Within GFN1-xTB (tight binding), 6H-silicon carbide (uniaxial strain ε = +1.6% along [0001]) is found to have an energy relative to the unstrained cell of 3.731 meV/atom and a uniaxial stress, positive in tension of 6.593 GPa.